Simulation summary

DD-RSH-CAM run on ferroelectric LiNbO3 in R3c, interstitial Ni (remark: a lower state may be missing; a charge may not be stable; this method missed its lab check on levels) finished: emission linewidth at room temperature for electron capture by the +3 charge state = 0.71 eV
optB88-vdW//PBE0-D3(BJ) run on gas-phase reaction NbCp(CO)4 → NbCp(CO)3 + CO (remark: not checked against measurements; a ground state's spin is unsure) finished: ΔH_298K of reaction = 212.5 kJ mol⁻¹
HSE06 on r²SCAN geometries run on a-GaZnO (Ga:Zn = 2:1), Zn atom (bonded to 3 O; to 4 O without the defect; 2.25 Å from the defect) at an O vacancy (charge 0; the missing O was bonded to 2 Ga and 1 Zn; nearest metals Ga at 1.5 Å, Ga at 1.7 Å, Zn at 2.2 Å, Ga at 3.2 Å and Ga at 3.3 Å) (remark: such values missed their lab check; a learned potential made the glass) finished: C_Q(⁶⁷Zn) = 45.7 MHz
DFT (r2SCAN) run on 4H-SiC, Co on the C site (CoC), polytype 4H, site C(k), defect charge -1, Co off-site after relaxation, similar to interstitial + adjacent vacancy finished: d(Co–C) for the nearest C atom among the neighbours of Co and of its original site = 2.05 Å, k_stretch(Co–C) for the C closest to Co among those adjacent to it or to its initial site = 8.0 eV/Å², distance r(Co–Si) to the 3 nearest Si atoms adjacent to Co or to its site before relaxation = 2.09 Å, k_stretch(Co–Si) for the 3 nearest Si neighbouring Co or its starting site = 12.5 eV/Å², d(Co–C) for the 2nd–3rd closest C neighboring Co or its starting site = 2.10 Å, longitudinal force constant between Co and each of the 2nd to 3rd nearest C atoms neighboring it or its starting site = 5.8 eV/Å²